Calculated properties

According to r²SCAN, Pd<sub>6</sub>Si (Cmcm, No. 63) has a net magnetization of 0.00 μB/atom.
At the r²SCAN level, RhAsPo (P2<sub>1</sub>3, No. 198) shows a net magnetization of 0.00 μB/atom.
At the r²SCAN level, Ga<sub>3</sub>Co<sub>4</sub>Ge (R-3m, No. 166) (remark: the magnetic order is undecided) shows a net magnetization of 0.00 μB/atom.
According to r²SCAN, La2Al17 (R-3m) has a net magnetization of 0.00 μB/atom.